- ordered W₀.₂₅Mo₀.₇₅N [P6̄m2]: LAK D(E) averaged from about 0.4 eV below to about 0.4 eV above EF 0.339 states/eV per atom
- TaMoS2Se2 [P-6m2], under -3% of biaxial strain in the (0001) plane (on the ordered crystal's own axes): PBE+D3(BJ) (remark: doubtful) D(E) averaged from about 0.4 eV below to about 0.4 eV above EF 0.437 states/eV per atom